Computed values

amorphous indium gallium oxide with an atomic In:Ga ratio of 1:5, O atom (bonded to 1 In and 2 Ga; 2.76 Å from the defect) at an O vacancy holding one H (charge +1; as H on metal; the missing O was bonded to 1 In and 2 Ga; nearest metals Ga at 1.6 Å, In at 2.3 Å, Ga at 2.7 Å, Ga at 2.9 Å and Ga at 3.2 Å)
functional: r²SCAN
remark: such values missed their lab check; a learned potential made the glass; includes a lasting rearrangement of the glass
¹⁷O quadrupole coupling constant (C_Q): -4.79 MHz
quadrupolar asymmetry: 0.72

amorphous indium gallium oxide with an atomic In:Ga ratio of 1:2, O atom (bonded to 2 In and 2 Ga; to 1 In and 2 Ga without the defect; 2.38 Å from the defect) at interstitial H (charge -1; as H on metal; nearest metals Ga at 1.6 Å, In at 2.1 Å, Ga at 2.8 Å, Ga at 2.8 Å and Ga at 2.8 Å)
functional: LAK on r2SCAN geometries
remark: such values missed their lab check; a learned potential made the glass; usually not the lowest form at this charge
¹⁷O quadrupole coupling constant (C_Q): 4.08 MHz

amorphous Ga-Zn oxide (Ga:Zn = 5:1), O atom (bonded to 3 Ga; 2.62 Å from the defect) at interstitial H (charge -1; as H on metal; nearest metals Ga at 1.6 Å, Ga at 2.3 Å, Ga at 2.8 Å, Ga at 2.9 Å and Zn at 3.0 Å)
functional: LAK on r2SCAN geometries
remark: such values missed their lab check; a learned potential made the glass; usually not the lowest form at this charge
¹⁷O quadrupole coupling constant (C_Q): 5.05 MHz

amorphous indium zinc oxide with an atomic In:Zn ratio of 5:1, O atom (bonded to 3 In; 2.70 Å from the defect) at an O vacancy (charge +2; the missing O was bonded to 3 In; nearest metals In at 2.3 Å, In at 2.4 Å, In at 2.4 Å, In at 3.2 Å and In at 3.5 Å)
functional: LAK on r2SCAN geometries
remark: such values missed their lab check; a learned potential made the glass
¹⁷O quadrupole coupling constant (C_Q): -2.65 MHz

amorphous indium gallium zinc oxide with an atomic ratio of In:Ga:Zn = 1:4:1, O atom (bonded to 1 In and 2 Ga; 3.32 Å from the defect) at interstitial H (charge +1; as a hydroxyl; nearest metals Ga at 2.4 Å, Zn at 2.5 Å, Ga at 3.1 Å, Ga at 3.2 Å and Ga at 3.3 Å)
functional: HSE06 on r2SCAN geometries
remark: such values missed their lab check; a learned potential made the glass; includes a lasting rearrangement of the glass
¹⁷O quadrupole coupling constant (C_Q): 5.18 MHz

amorphous In-Zn oxide (In:Zn = 2:1), O atom (bonded to 3 In and 1 Zn at 1.92 to 2.26 Å), defect-free, quenched sample 5
functional: r2SCAN with semicore states
remark: such values missed their lab check; a learned potential made the glass
¹⁷O quadrupole coupling constant (C_Q): -1.75 MHz

amorphous indium zinc oxide with an atomic In:Zn ratio of 1:1, O atom (bonded to 3 In and 1 Zn at 1.93 to 2.31 Å), defect-free, quenched sample 5
functional: LAK on r2SCAN geometries
remark: such values missed their lab check; a learned potential made the glass
¹⁷O quadrupole coupling constant (C_Q): 2.12 MHz

amorphous Ga-Zn oxide (Ga:Zn = 2:1), O atom (bonded to 2 Ga and 1 Zn; 2.79 Å from the defect) at an O vacancy holding two H (charge 0; as two H on metals; the missing O was bonded to 3 Ga; nearest metals Ga at 1.8 Å, Ga at 2.1 Å, Ga at 2.2 Å, Zn at 3.4 Å and Ga at 3.5 Å)
functional: HSE06 on r2SCAN geometries
remark: such values missed their lab check; a learned potential made the glass
¹⁷O quadrupole coupling constant (C_Q): 4.37 MHz

amorphous indium zinc oxide with an atomic In:Zn ratio of 1:2, O atom (bonded to 2 In and 2 Zn; 3.40 Å from the defect) at interstitial H (charge -1; as a hydroxyl; nearest metals Zn at 2.5 Å, In at 2.8 Å, Zn at 2.9 Å, Zn at 3.1 Å and In at 3.1 Å)
functional: HSE06 on r2SCAN geometries
remark: such values missed their lab check; a learned potential made the glass; it may ionize in a larger cell; metals trap two of the electrons, and in HSE06 such forms are almost never as stable as charge +1
¹⁷O quadrupole coupling constant (C_Q): -4.24 MHz

amorphous In-Ga-Zn oxide (In:Ga:Zn = 3:2:1), O atom (bonded to 3 In; to 4 In without the defect; 3.94 Å from the defect) at interstitial H (charge +1; as a hydroxyl; nearest metals Ga at 2.5 Å, In at 2.7 Å, Zn at 2.8 Å, Ga at 3.1 Å and In at 3.1 Å)
functional: LAK on r2SCAN geometries
remark: such values missed their lab check; a learned potential made the glass; includes a lasting rearrangement of the glass
¹⁷O quadrupole coupling constant (C_Q): 3.90 MHz

amorphous Ga-Zn oxide (Ga:Zn = 1:5), O atom (bonded to 2 Ga and 1 Zn at 1.84 to 1.94 Å), defect-free, quenched sample 7
functional: LAK on r2SCAN geometries
remark: such values missed their lab check; a learned potential made the glass
¹⁷O quadrupole coupling constant (C_Q): 5.05 MHz

amorphous Ga-Zn oxide (Ga:Zn = 1:1), O atom (bonded to 1 Ga and 3 Zn; 3.40 Å from the defect) at an O vacancy (charge 0; the missing O was bonded to 4 Zn; nearest metals Zn at 1.8 Å, Zn at 1.8 Å, Zn at 1.9 Å, Zn at 3.0 Å and Ga at 3.3 Å)
functional: r²SCAN
remark: such values missed their lab check; a learned potential made the glass; the sign means little, as η is near 1
¹⁷O quadrupole coupling constant (C_Q): 2.32 MHz
quadrupolar asymmetry: 1

amorphous indium gallium zinc oxide with an atomic ratio of In:Ga:Zn = 2:3:1, O atom (bonded to 1 In, 1 Ga and 2 Zn; 3.85 Å from the defect) at interstitial H (charge -1; as a hydroxyl; nearest metals Ga at 2.1 Å, Ga at 2.3 Å, In at 2.4 Å, Zn at 2.7 Å and Zn at 3.2 Å)
functional: HSE06 on r2SCAN geometries
remark: such values missed their lab check; a learned potential made the glass; the structure isn't a minimum in HSE06; metals trap two of the electrons, and in HSE06 such forms are almost never as stable as charge +1
¹⁷O quadrupole coupling constant (C_Q): -4.91 MHz